Computed values

With r2SCAN+rVV10, we obtain for CuCdI3 (space group #162) a net moment of 0.00 μB per atom.

Calculations on Cd4OF6 (space group #137) with r²SCAN yield a net moment of 0.00 μB per atom.